Calculated properties

We ran PET-OMat-S (machine-learned potential) on ordered Mg2.5Zn0.5Ag2 [P4/mmm, no. 123] (remark: without LO-TO splitting) and found that its highest zone-center phonon frequency is 235 cm⁻¹.